First-principles data

We ran rev-vdW-DF2 on anti-K2NiF4-type Ca4P2O (+1.5% isotropic strain within the (110) plane) and found that its me* is 0.27 m₀.

When cubic BAs [#216] (lattice parameters set to BP values) is calculated with PBE, the me* is 0.29 m₀.

We ran PBE on trigonal ZnSiN2 [#156] and found that its me* is 0.22 m₀.

When KTaO3 [Pm-3m] is calculated with PBE, the me* is 0.41 m₀. As measured, KTaO3 (Pm-3m) has an electron mass of 0.8 m_e (perovskite, density-of-states, Seebeck coefficient).

When rhombohedral scandium aluminum oxide (ScAlO3) [#167] (at a pressure of 5 GPa) is calculated with AM05 (remark: doubtful: the differences between the cells may be largely numerical noise or rounding), the me* is 2.03 m₀.

When rhombohedral silver sodium chloride (AgNaCl2) [#166] is calculated with PBE, the me* is 0.36 m₀.

We ran PBE on Sr2PbSnO6 [I4/m] and found that its me* is 0.27 m₀.

When orthorhombic tantalum niobium vanadium oxide (TaNbV2O10) [#38] (+1% isotropic strain within the (001) plane) is calculated with PBE (remark: doubtful), the me* is 1.17 m₀.

We ran rev-vdW-DF2 on a 2D slab of gallium telluride (GaTe) (biaxially strained in plane by -0.75%) and found that its me* is 0.28 m₀.

When orthorhombic tin strontium titanium oxide (SnSrTi2O6) [#38] is calculated with r²SCAN, the me* is 0.90 m₀.

When InGaSe2 [R3m] is calculated with PBE+D3(BJ), the me* is 0.07 m₀.

When triclinic Y2Ga2AlInN6 [#1] (+1.6% equibiaxial strain in (001), other strain components zero) is calculated with PBE, the me* is 0.34 m₀.

We ran LDA on orthorhombic Mg6SeTe5 [#65] (remark: doubtful: the gap is so narrow that the bands may be inverted) and found that its me* is 0.20 m₀.

When AlNbO4 [P21] is calculated with PBEsol (remark: doubtful), the me* is 2.54 m₀.

We ran rVV10 on MnSbS3 [R-3] (-2.4% biaxial strain in the (0001) plane) and found that its me* is 0.82 m₀.

We ran r²SCAN on tetragonal hafnium zirconium oxide (Hf2ZrO6) [#139] (at a pressure of 8 GPa) and found that its me* is 0.99 m₀.